Calculated properties

According to DFT (r2SCAN), the yttrium copper telluride YCuTe$_{2}$ (space group P3m1) has a heat of formation of -1.06 eV per atom.
At the r²SCAN+rVV10 level, FKO (space group I4mm) shows a heat of formation of -1.24 eV per atom.
At the DFT (r2SCAN) level, the tantalum nickel telluride TaNi$_{2}$Te$_{2}$ (space group Pnma) shows a heat of formation of -0.39 eV per atom.
According to DFT (r2SCAN), the hafnium oxide Hf$_{3}$O$_{2}$ (space group R-3c) has a heat of formation of -2.15 eV per atom.